Computed values

[rVV10+SOC] orthorhombic WIr2Co (Ama2): mean density of states in a window of roughly ±0.2 eV centred on EF = 0.696 states/eV per atom, largest single-site spin moment (m_max) = 0.516 μ_B, maximum absolute local orbital moment = 0.026 μ_B
[MACE-MPA-0 (machine-learned potential)] trigonal Ru5Ni2Ge4 (P3m1): single-crystal elastic constant C44 = 34.42 GPa, Hill-averaged Poisson ratio = 0.415, aggregate compressional wave velocity VP = 5.238 km/s, isotropic aggregate VS = 1.998 km/s, θD from elastic constants = 279.1 K
[GAM] orthorhombic Ga2AsP (Pmc2_1): isotropic shear modulus μ (Hill approximation) = 46.54 GPa, Young's modulus (Voigt–Reuss–Hill average) = 112.6 GPa, Hill-averaged Poisson ratio = 0.210, estimated Vickers hardness (empirical correlation) = 7.028 GPa, aggregate compressional wave velocity VP = 5.318 km/s
[PET-OMAD-S (machine-learned potential)] SrAg2SeTe (P3m1): formation enthalpy = -0.8 eV/atom